DFT results

| Formula | System | Theory | Remark | Energy relative to the polar o-phase (Pca2_1) film [meV per formula unit] |
|---|---|---|---|---|
| polar orthorhombic ZrO2 (space group Pca2₁) | clamped to the polar phase's (011) plane at -2% biaxial strain, in its own lowest orientation | r²SCAN | not checked against measurements | 0.0 |
| Pca2₁ Hf0.5Zr0.5O2 with 3.12% Sr on cation sites, compensated by vacancies on 1.56% of O sites | clamped to the polar phase's (111) plane at -2% biaxial strain, in its own lowest orientation, one quasi-random Zr16Hf15SrO63 cell | r2SCAN+rVV10 | not checked against measurements | 0.0 |